{"compound": "pristine Mo(110)", "system": "full inhibitor layer of hexanethiol (bound by HexSH → C6H13S* + ½ H2), 1.54 nm² cell, 5.9 molecules per nm²", "method": "RPBE//r2SCAN+rVV10", "remark": "r2SCAN+rVV10 missed its lab check on layers' densities and losses", "mean reaction energy per molecule [eV]": -1.02}
{"compound": "bare TiN(100)", "system": "full inhibitor layer of acetone (bound by acetone → C3H5O* + ½ H2), 1.78 nm² cell, 3.4 molecules per nm²", "method": "rev-vdW-DF2//r2SCAN+rVV10", "remark": "r2SCAN+rVV10 missed its lab check on layers' densities and losses", "mean reaction energy per molecule [eV]": -1.14}